[r²SCAN ΔSCF on r²SCAN+rVV10 geometries] bare monoclinic HfO2(-111), F atom (bonded to C; one of 3 alike) of intact adsorbed CF3COOH, coverage 0.76 per nm² (remark: its lab check passed, but had no case like this; at best metastable, as a reacted form is lower; a bond of the surface opens): E_B(F 1s) (adsorbate-free surface E_vac = 0, calibrated to one experimental line) = 692.88 eV
[r²SCAN ΔSCF on r²SCAN+rVV10 geometries] Si(100)-(2×1), with one Cl on each dimer atom, F atom (bonded to Si of the surface; 2.0 Å below the adsorbate-free surface's top heavy atom) of reacted SF4 (split into F2S (with no bond to the surface) and 2 × F (on Si)), coverage 0.85 per nm² (remark: its lab check passed, but had no case like this; other products may be lower): E_B(F 1s) (adsorbate-free surface E_vac = 0, calibrated to one experimental line) = 691.11 eV